Computed values

SbS [Pbcn] by HSE06 → calculated least direct gap 1.13 eV
TbTi₂Ga₄ [I4/mmm] by revTPSS → density 7.35 g/cm³, states at Fermi level 0.84 per eV per atom